Computed values

crystal & case & method & remark & result \\
\hline
breakup of surface-bound (CH3)2NNH2 into adsorbed N(CH3)2 and NH2 fragments on the (0001) face of ruthenium already carrying 4.9 C2H5 per square nanometer & surface cell area 1.02 nm² & RPBE//rev-vdW-DF2 & the layer has a lower arrangement that the search missed; the barrier may be too high, as the path starts above the reactants' lowest state; the search may have missed a lower arrangement of the layer; any barrier to entering the layer is left out & E_TS relative to the gas-phase reactant 1.61 eV \\
CH3OH* dissociation into CH3* and OH* on O-precovered Mo(110) (8.0 O/nm²) & surface cell area 1.12 nm² & optB88-vdW//rev-vdW-DF2 & the same calculation in rev-vdW-DF2 missed its lab check on clean surfaces' barriers; any barrier to entering the layer is left out & E_TS relative to the gas-phase reactant 0.16 eV \\
reaction Ni(EtCp)2* → Ni(EtCp)* + (EtCp)* on Ni/Si-terminated NiSi(111) precovered with 1.3 (EtCp) per nm² & surface cell area 1.54 nm² & rev-vdW-DF2 & this method missed its lab check on clean surfaces' barriers; any barrier to entering the layer is left out; DFT didn't follow the whole path & E_TS relative to the gas-phase reactant -0.69 eV \\
the reaction CH3OH* → CH2OH* + H* on Ir(211) precovered with 9.1 CO per nm² & 1.09 nm² cell & RPBE//rev-vdW-DF2 & - & E_TS relative to the gas-phase reactant 1.69 eV; E_TS(covered) − E_TS(clean), both relative to the gas phase 1.39 eV \\
reaction Rh(C2H4)2(Cp)* → Rh(C2H4)(Cp)* + C2H4* on Rh(211) precovered with 11.2 H per nm² & surface cell area 1.78 nm² & RPBE//rev-vdW-DF2 & further bonds break past the saddle & E_TS relative to the gas-phase reactant 0.73 eV \\
reaction Ni(Me-amd)2* → Ni(CH3NC(CH3)NCH2)(Me-amd)* + H* on Al/Ni-terminated NiAl(110) precovered with 5.5 C2H5 per nm² & 1.64 nm² cell, Me-amd: N,N'-dimethylacetamidinate & RPBE//rev-vdW-DF2 & the barrier may be far too high, as the path may not begin at the reactant's lowest pose; counts from the reactant's rearranged layer; the top may be too high, as its layer is in a higher form than the reactant's; the search may have missed a lower arrangement of the layer; getting through the layer probably has a higher barrier & E_TS relative to the gas-phase reactant 5.30 eV \\
reaction Al(CH3CH(CH2)CH3)3* → Al(CH3CH(CH2)CH3)2* + CH3CH(CH2)CH3* on Al/Sc-terminated Al3Sc(111) precovered with 2.0 (MeCp) per nm² & surface cell area 2.03 nm² & RPBE//rev-vdW-DF2 & the surface itself rearranges; any barrier to entering the layer is left out & E_TS relative to the gas-phase reactant 2.03 eV \\
reaction SiH3N(CH3)2* → N(CH3)2* + SiH3* on Si-terminated CoSi2(111) precovered with 4.0 (Cp) per nm² & surface cell area 1.49 nm² & optB88-vdW//rev-vdW-DF2 & the same calculation in rev-vdW-DF2 missed its lab check on clean surfaces' barriers; the layer has a lower arrangement that the search missed; the barrier may be too high, as the path starts above the reactants' lowest state; the barrier may be too low, as DFT didn't follow the whole path & E_TS relative to the gas-phase reactant 1.87 eV \\
TaBr5* → TaBr4* + Br* on H-precovered, Si-terminated TaSi2(10-12) (13.8 H/nm²) & surface cell area 1.53 nm² & rev-vdW-DF2 & this method missed its lab check on clean surfaces' barriers; any barrier to entering the layer is left out & E_TS relative to the gas-phase reactant -0.41 eV \\
reaction Ru(chd)(CO)3* → Ru(cyclo[CH2CHCHCHCHCH])(CO)3* + H* on Al-terminated RuAl(100) precovered with 6.2 CH3 per nm² & 1.61 nm² cell, chd: 1,3-cyclohexadiene & RPBE//rev-vdW-DF2 & the barrier may be too high, as the path starts above the reactants' lowest state & E_TS relative to the gas-phase reactant 4.94 eV \\
splitting of surface-bound SiH3CH3 into surface-bound SiH2CH3 and H on the Co/Si-terminated (100) face of CoSi already carrying 3.4 CH2CHCH2 adsorbates per square nanometer & surface cell area 1.17 nm² & r2SCAN+rVV10//rev-vdW-DF2 & the same calculation in rev-vdW-DF2 missed its lab check on clean surfaces' barriers; the barrier may be too high, as the path starts above the reactants' lowest state; the layer rearranges into a higher form than its reference, and a lower one may exist; the slab's lower magnetic state isn't used & E_TS relative to the gas-phase reactant -0.58 eV; E_TS(covered) − E_TS(clean), both relative to the gas phase 0.66 eV \\
the reaction MoOCl4* → MoCl4* + O* on Si-terminated tetragonal MoSi2(112) precovered with 7.3 H per nm² & 1.24 nm² cell & RPBE//rev-vdW-DF2 & the barrier may be too high, as the path starts above the reactants' lowest state; the surface itself rearranges; the layer rearranges into a higher form than its reference, and a lower one may exist; any barrier to entering the layer is left out & E_TS relative to the gas-phase reactant 0.89 eV \\
the reaction SiH3Cl* → SiH3* + Cl* on Si-terminated tetragonal WSi2(112) precovered with 16.9 F per nm² & 1.24 nm² cell & rev-vdW-DF2 & this method missed its lab check on clean surfaces' barriers; the layer has a lower arrangement that the search missed; the surface itself rearranges; the layer rearranges into a higher form than its reference, and a lower one may exist; may include a further rebuilding of the surface & E_TS relative to the gas-phase reactant 3.88 eV \\